{"formula": "aqueous [WCl(OH)3(H2O)2]", "case": "octahedral, triplet", "xc": "B3LYP-D4/C-PCM with 12 explicit outer waters", "mean distance from tungsten to the coordinated chlorine atoms [Å]": 2.432, "average W–OH bond length [Å]": 1.977, "W–water bond distance (avg.) [Å]": 2.200, "number of hydrogen bonds donated to outer-sphere water molecules": 5, "no. of H-bonds accepted from outer H₂O": 4}